First-principles data

Compound & System & Functional & Remark & Result \\
\hline
reaction MoCp(CO)2(NO)* + O* → Mo(cyclo[CCHCHCHCH])(CO)2(NO)* + OH* on Mo(321) & - & optB88-vdW//rev-vdW-DF2 & the same calculation in rev-vdW-DF2 missed its lab check & activation barrier from the separately adsorbed reactants 2.12 eV \\
amorphous InGaZnO4 quenched at 3 K/ps & O atom (neighbours Ga at 1.96 Å (which has 5 O), Zn at 2.04 Å (4 O), Zn at 2.10 Å (5 O), In at 2.17 Å (6 O); 2.57 Å from the defect) at interstitial H (charge 0; as H on metal; nearest metals Zn at 1.7 Å, Zn at 1.8 Å, Ga at 2.9 Å, Zn at 3.4 Å and Zn at 3.5 Å) & HSE06 on r2SCAN geometries & a learned potential made the glass; this form is never the stable one in HSE06 & isotropic ¹⁷O hyperfine coupling -10.7 MHz; principal ¹⁷O hyperfine value (smallest in size) -1.0 MHz; principal ¹⁷O hyperfine value (middle in size) -1.2 MHz; principal ¹⁷O hyperfine value (largest in size) -30.0 MHz \\